Calculated properties

SnF<sub>3</sub>⁻ formation from gaseous SnF<sub>3</sub>I by electron-induced ion-pair dissociation with loss of I⁺ | PBE0-D3(BJ)//ωB97X-D3(BJ) (remark: not checked against measurements) | thermochemical threshold energy at 0 K: 8.80 eV